Calculated properties

## monoclinic Co3Sc2LuC6 (C2, #5)
r²SCAN results
Sc–neighbour distance averaged over the 14 closest atoms: 2.654 Å
Lu–neighbour distance averaged over the 14 closest atoms: 2.663 Å

## monoclinic W10ScY (C2/m, #12)
r²SCAN results
Sc–neighbour distance averaged over the 14 closest atoms: 2.983 Å
Y–neighbour distance averaged over the 14 closest atoms: 3.003 Å